* Y2Sc2AlInSb6 [P2/m]: MACE-MPA-0 (machine-learned potential) incompressibility 55 GPa
* Cd<sub>5</sub>Zn<sub>3</sub>S<sub>7</sub>Se [P3m1]: PET-OMat-S (machine-learned potential) incompressibility 55 GPa
* Ba<sub>2</sub>LaVO<sub>6</sub> [C2/m]: SevenNet-0 (machine-learned potential) incompressibility 120 GPa
* TiSiO4 [Cmmm]: TPSS incompressibility 256 GPa
* ScPd<sub>2</sub>In [Fm-3m], same cell size and shape as ScAg<sub>2</sub>In: PET-OMat-S (machine-learned potential) incompressibility 74 GPa
* fcc palladium: PBEsol incompressibility 208 GPa [lab value: bulk modulus 189 GPa (isothermal)]
* YSc<sub>2</sub>In<sub>2</sub>N<sub>5</sub> [Immm]: PBE incompressibility 170 GPa
* ST12 carbon: PBEsol incompressibility 418 GPa [lab value: C (diamond, Fd-3m): bulk modulus 443 GPa (polycrystal, CVD diamond)]
* Cd<sub>6</sub>S<sub>5</sub>Se [P3m1]: SevenNet-0 (machine-learned potential) incompressibility 49 GPa
* BiKF4 [R-3m]: SevenNet-l3i5 (machine-learned potential) incompressibility 42 GPa
* TaRhIrCo [Pmmm]: PET-OMat-S (machine-learned potential) incompressibility 267 GPa
* SiGe [P6<sub>3</sub>/mmc]: LDA incompressibility 85 GPa
* CdCoO<sub>2</sub> [P-4m2]: PBE (remark: not the ground state) incompressibility 114 GPa
* rock-salt YS [Fm-3m]: PBE incompressibility 94 GPa [lab value: bulk modulus 93 GPa]
* SnSrTi<sub>2</sub>O<sub>6</sub> [P4/mmm]: PBE incompressibility 173 GPa
* Cd2SSe [P4/mmm]: PBEsol incompressibility 77 GPa
* HfTaGe2 [P4/mmm]: PBEsol incompressibility 146 GPa
* HfVN<sub>2</sub> [P-6m2]: SevenNet-0 (machine-learned potential) incompressibility 254 GPa
* Sc3GaN4 [Cmmm]: PBEsol incompressibility 211 GPa
* wurtzite InN [P63mc]: r2SCAN+rVV10 incompressibility 142 GPa [lab value: bulk modulus 125 GPa (wurtzite, X-ray diffraction)]
* Heusler TiAlRu<sub>2</sub> [Fm-3m]: MACE-MPA-0 (machine-learned potential) incompressibility 199 GPa
* Nb<sub>2</sub>SnO<sub>6</sub> [P-3m1]: SevenNet-0 (machine-learned potential) incompressibility 144 GPa
* TaW<sub>2</sub> [I4/mmm]: EAM (force field) incompressibility 263 GPa
* Sc<sub>2</sub>PbTiO<sub>6</sub> [Pmn2<sub>1</sub>]: MACE-MPA-0 (machine-learned potential) incompressibility 127 GPa
* InGa<sub>3</sub>Te<sub>4</sub> [P3m1]: PET-OMAD-S+D3(BJ) (machine-learned potential) incompressibility 34 GPa
* KTiHf<sub>2</sub>O<sub>6</sub> [Fm-3m]: PBE incompressibility 158 GPa
* HfN [P63/mmc]: PBEsol incompressibility 266 GPa [lab value: HfN (rock salt, Fm-3m): bulk modulus 306 GPa (from single-crystal elastic constants)]
* rock-salt InSb [Fm-3m]: MS2 incompressibility 57 GPa [lab value: InSb (F-43m): bulk modulus 46.5 GPa (300 K, from single-crystal elastic constants)]
* ZrSi<sub>7</sub>C<sub>8</sub> [Pm]: PBEsol incompressibility 205 GPa
* fcc gold: r2SCAN+rVV10 incompressibility 165 GPa [lab value: bulk modulus 169 GPa (polycrystal, hard-drawn)]
* Cu<sub>2</sub>CdSnO<sub>4</sub> [C2/m]: MACE-MPA-0 (machine-learned potential) incompressibility 93 GPa
* LiAg<sub>3</sub>I<sub>4</sub> [C2/m]: PBE incompressibility 31 GPa